Computed values

According to MACE-MPA-0 (machine-learned potential), KAs2 (#12) has a lowest zone-center optical phonon frequency (negative if imaginary) of 32.90 cm^-1.

At the SevenNet-l3i5 (machine-learned potential) level, SrLa2S2F4 (#139) shows a lowest zone-center optical phonon frequency (negative if imaginary) of 67.21 cm^-1.

According to GGA-PBEsol, Pd3Au3Cu2 (#71) has a lowest zone-center optical phonon frequency (negative if imaginary) of 81.51 cm^-1.

At the SevenNet-0 (machine-learned potential) level, Ti4InGeC2 (#187) shows a lowest zone-center optical phonon frequency (negative if imaginary) of 66.23 cm^-1.

According to r²SCAN, Fe2Co3Pd3 (#156) has a lowest zone-center optical phonon frequency (negative if imaginary) of 45.79 cm^-1.

At the EAM (force field) level, Co2Pd2Ni5 (#12) shows a lowest zone-center optical phonon frequency (negative if imaginary) of 123.4 cm^-1.

At the GGA-PBEsol level, AgCu2Al4 (I4mm) shows a lowest zone-center optical phonon frequency (negative if imaginary) of -25.18 cm^-1.

At the Stillinger-Weber (force field) level, Hg3SSe2 (#9) shows a lowest zone-center optical phonon frequency (negative if imaginary) of 48.09 cm^-1.